DFT (LDA) run on Ni6GeSi2 in P-62m, no. 189 (remark: doubtful: it includes the strain energy of another functional's geometry) finished: ΔEf = -0.51 eV atom⁻¹
DFT-PBEsol run on BiSbSe3, isolated sheet finished: cell parameter a = 4.055 Å, average nearest-neighbor distance = 2.846 Å, separation of the outermost nuclei along the surface normal = 6.917 Å, minimum distance from Bi to its nearest neighbors = 2.836 Å, maximum first-shell bond length around bismuth = 3.051 Å
WC run on Au3Ag2Sn in C2/m, no. 12 (remark: doubtful) finished: electronic density of states near the Fermi level (within about 0.2 eV) = 0.242 states/eV per atom
SevenNet-0 (machine-learned potential) run on TaAl in P4/mmm, no. 123 finished: VRH shear modulus G = 35.09 GPa, polycrystalline Young's modulus (Hill) = 98.99 GPa, elastic stiffness constant C11 = 209.1 GPa, elastic stiffness constant C12 = 172.7 GPa, elastic stiffness constant C13 = 173.3 GPa, elastic stiffness constant C33 = 202.5 GPa
DFT-r2SCAN run on ordered ZnSe0.4Te0.6 in Cm, no. 8 finished: mean distance between the zinc site and the 4 closest atoms = 2.572 Å
MACE-MPA-0 (machine-learned potential) run on LiHTa2O6 in R3, at 20 GPa finished: cell volume per atom = 9.0 Å^3/atom
EAM (force field) run on gamma′-Ni3Al in Pm-3m, no. 221 finished: K0 = 114 GPa [measured: bulk modulus = 179.3 GPa (L1_2)]
PBE+U run on Mn2Pb5BiO10 in I4/mmm, no. 139 finished: maximum spin magnetic moment on a single atom = 3.700 μB
DFT-PBE run on hexagonal CsMgCl3 finished: effective mass of electrons = 0.38 m_0
DFT-PBEsol run on CrTiCN in Cm, no. 8, (001) in-plane biaxial strain of +3% finished: cell parameter a = 5.213 Å, cell length b = 3.080 Å, c-axis length = 4.986 Å, mass per unit volume = 5.588 g/cm3, average nearest-neighbor distance = 2.086 Å, minimum distance from Cr to its nearest neighbors = 2.060 Å
DFT-PBEsol run on MgO in F-43m (remark: doubtful: it includes the strain energy of another functional's geometry) finished: relative energy vs. the wurtzite polymorph = 34.78 meV atom⁻¹
vdW-DF-cx run on Au2BiGaO4 in P-3m1, no. 164 (remark: doubtful: the gap is so narrow that the bands may be inverted) finished: effective mass of electrons = 0.44 m_0
SCAN run on Sb2S3, isolated sheet, biaxially strained in plane by -0.5% finished: ionisation energy = 6.02 eV
DFT-PBE run on ordered Cd0.2Zn0.8Se in I-4m2, no. 119, +1.6% axial strain in the [110] direction finished: energy difference ΔE with respect to the unstrained lattice = 0.751 meV atom⁻¹, applied uniaxial stress (σ > 0 for tension) = 0.681 GPa
DFT-PBEsol run on nitratine (NaNO3), (0001) in-plane biaxial strain of -1.2% finished: cell parameter a = 5.051 Å, c-axis length = 16.68 Å, mass per unit volume = 2.297 g/cm3, average nearest-neighbor distance = 1.484 Å, minimum distance from O to its nearest neighbors = 1.261 Å, maximum first-shell bond length around oxygen = 1.261 Å [measured: unstrained NaNO3 (nitratine, R-3c): density = 2.2 g/cm³; unstrained NaNO3 (nitratite, R-3c): a = 5.07, c = 16.829 Å]
DFT (LDA) run on VCuO4 in Imma, no. 74, +2% axial strain in the [001] direction finished: cell volume per atom = 10.2 Å^3/atom